Task: estimate the DFT (PBEsol) result for In₂Al₂N₃P [P3m1].
Answer: volume per atom 15 A^3/atom

Task: estimate the SevenNet-0 (machine-learned potential) result for YTi2Rh3 [P4/mmm].
Answer: volume per atom 17 A^3/atom

Q: What does PET-OMAD-S (machine-learned potential) give for Pd3Au2In2Sn [R3m]?
A: The volume per atom is 19 A^3/atom.

Task: estimate the r2SCAN meta-GGA result for ordered Hf₀.₁₂₅Zr₀.₁₂₅Ti₀.₇₅N [Fmmm].
Answer: volume per atom 10 A^3/atom

Q: What does r2SCAN meta-GGA give for YScMn2CSi2 [Cm]?
A: The volume per atom is 15 A^3/atom.

Q: What does r2SCAN meta-GGA give for ullmannite-type IrSbSe?
A: The volume per atom is 20 A^3/atom.

Q: What does r2SCAN meta-GGA give for Mg₂Sc₆N [Fm3̄m]?
A: The volume per atom is 21 A^3/atom.

Task: estimate the SevenNet-l3i5 (machine-learned potential) result for HfV₃N₄ [Pm3̄m].
Answer: volume per atom 10 A^3/atom

Q: What does SevenNet-l3i5 (machine-learned potential) give for In₂MnHfTiS₆ [C2]?
A: The volume per atom is 23 A^3/atom.

Q: What does DFT-LDA give for K4Mg4As2BiSb [I4mm]?
A: The volume per atom is 28 A^3/atom.

Task: estimate the Stillinger-Weber (force field) result for Cd₂HgS₃ [Cmc2₁].
Answer: volume per atom 25 A^3/atom

Task: estimate the r²SCAN+D3(BJ) result for AgCuGa₂Se₄ [I4̄].
Answer: volume per atom 23 A^3/atom